First-principles data

1. TiPdTe4 (space group P-3m1), Ni substituting for Pd, 1 in 4: GGA-PBEsol (remark: doubtful: it includes the strain energy of another functional's geometry) energy of substitution 0.23 eV
2. LiNbO3-type ZnGeO3 (space group R3c), Mn substituting for Zn, 1 in 8: GGA-PBEsol energy of substitution 0.49 eV